{"compound": "H2O on bare beta-Mo2N(001)", "system": "coverage 0.69 per nm², intact", "method": "vdW-DF2", "remark": "the surface is metastable, as it has a lower form", "shortest adsorbate–surface O–Mo distance [Å]": 2.35}
{"compound": "BuPO3H2 adsorbed on bare Mo(110)", "system": "coverage 0.65 per nm², intact", "method": "r2SCAN+rVV10", "shortest adsorbate–surface O–Mo distance [Å]": 2.25, "largest adsorption-induced change in P-O bond length [Å]": 0.061, "largest adsorption-induced change in O-H bond length [Å]": 0.036, "largest adsorption-induced change in P-C bond length [Å]": -0.013}
{"compound": "atomic O adsorbed on bare α-MoO3(010)", "system": "coverage 0.77 per nm²", "method": "r2SCAN+rVV10", "shortest adsorbate–surface O–Mo distance [Å]": 1.89, "shortest bond length between adsorbate O and surface O [Å]": 1.43}